Calculated properties

Within DFT (r2SCAN), Ti3CO (space group #15) is found to have a colour CIELAB (L*) of 79, a colour CIELAB (a*) of 0.00, a colour CIELAB (b*) of 4 and a colour CIELAB (C*) of 4.

La2Mg4NiAu (space group Amm2) was studied in DFT (r2SCAN), where its colour CIELAB (L*) equals 84, its colour CIELAB (a*) equals -1, its colour CIELAB (b*) equals 2 and its colour CIELAB (C*) equals 2.

Sc3Pd2Zn intermetallic (space group #123) was studied in DFT (r2SCAN), where its colour CIELAB (L*) equals 72, its colour CIELAB (a*) equals 9, its colour CIELAB (b*) equals 16 and its colour CIELAB (C*) equals 18.

Within DFT (r2SCAN), neodymium nickel antimonide (NdNi2Sb2) (space group #129) is found to have a colour CIELAB (L*) of 77, a colour CIELAB (a*) of -1, a colour CIELAB (b*) of 5 and a colour CIELAB (C*) of 5.

Within DFT (r2SCAN), ZrCu3 intermetallic (space group #225) is found to have a colour CIELAB (L*) of 69, a colour CIELAB (a*) of 12, a colour CIELAB (b*) of -10 and a colour CIELAB (C*) of 16.

Within DFT (r2SCAN), barium magnesium indium germanide (Ba2MgIn3Ge4) (space group #115) is found to have a colour CIELAB (L*) of 77, a colour CIELAB (a*) of -1, a colour CIELAB (b*) of -4 and a colour CIELAB (C*) of 4.

GeTe (space group #166) was studied in r2SCAN+rVV10, where its colour CIELAB (L*) equals 76, its colour CIELAB (a*) equals 0.00, its colour CIELAB (b*) equals -5 and its colour CIELAB (C*) equals 5.

yttrium gold telluride (Y2AuTe) (space group #63) was studied in r2SCAN+rVV10, where its colour CIELAB (L*) equals 66, its colour CIELAB (a*) equals 6, its colour CIELAB (b*) equals 11 and its colour CIELAB (C*) equals 13.